Within HSE06, Co₃Sn₄ [R3̄m] is found to have a density of states within about 0.2 eV of the Fermi level of 0.380 states/eV per atom.
Within TM, HfZr₂NbN₄ [R3m] is found to have a density of states within about 0.2 eV of the Fermi level of 0.367 states/eV per atom.
Within BEEF-vdW, the (111) surface of Ca2Rh6B [Fm-3m] (4.7 Å film) is found to have a density of states within about 0.2 eV of the Fermi level of 1.246 states/eV per atom.
Within GGA-PBEsol, the TiTaW₄ (100) surface [Cmmm] (6.7 Å thick) is found to have a density of states within about 0.2 eV of the Fermi level of 1.143 states/eV per atom.
Within HSE06, the SrScSn (100) surface [P4/nmm] (4.8 Å thick) is found to have a density of states within about 0.2 eV of the Fermi level of 1.468 states/eV per atom.
Within GGA-PBEsol, NbPd₈ [I4/mmm] is found to have a density of states within about 0.2 eV of the Fermi level of 0.800 states/eV per atom, a shear modulus (Hill average) of 76.03 GPa, a Young's modulus (Hill average) of 203.8 GPa, an elastic constant C11 of 339.2 GPa, an elastic constant C12 of 118.0 GPa and an elastic constant C13 of 181.5 GPa.
CaFeNiAs₂ [I4̄m2] was studied in LDA (remark: not the ground state), where its density of states within about 0.2 eV of the Fermi level equals 0.652 states/eV per atom, its spin polarisation near the Fermi level equals 7.92 % and its largest spin moment on one atom equals 1.387 μB.
Hf2Ti2C3N [R-3m] was studied in HSE06, where its density of states within about 0.2 eV of the Fermi level equals 0.175 states/eV per atom.
the AuIn₈ (100) surface [I4/mmm] (19.6 Å thick) was studied in r2SCAN+SOC, where its density of states within about 0.2 eV of the Fermi level equals 0.369 states/eV per atom.
Within HSEsol, the (010) surface of CaMg5Cu2 [Immm] (8.2 Å film) (remark: doubtful) is found to have a density of states within about 0.2 eV of the Fermi level of 0.478 states/eV per atom.
Within r²SCAN, the Ti₃Ni (001) surface [Cmcm] (4.1 Å thick) is found to have a density of states within about 0.2 eV of the Fermi level of 1.502 states/eV per atom.
the FeCu₂Al₄ (101) surface [I4/mmm] (3.8 Å thick) was studied in WC, where its density of states within about 0.2 eV of the Fermi level equals 0.548 states/eV per atom.
the ThPt₂B₂C (100) surface [I4/mmm] (3.8 Å thick) was studied in r2SCAN+SOC, where its density of states within about 0.2 eV of the Fermi level equals 0.435 states/eV per atom.
Within HSE06, the TiPd₄ (001) surface [I4/m] (5.8 Å thick) is found to have a density of states within about 0.2 eV of the Fermi level of 0.327 states/eV per atom.
Within HSE06, Ti₂RuNi₂Al₅ [P4/mmm] is found to have a density of states within about 0.2 eV of the Fermi level of 0.400 states/eV per atom.
Within HSE06, the (100) surface of Ti5MoCu2 [I4/mmm] (4.4 Å film) is found to have a density of states within about 0.2 eV of the Fermi level of 0.943 states/eV per atom.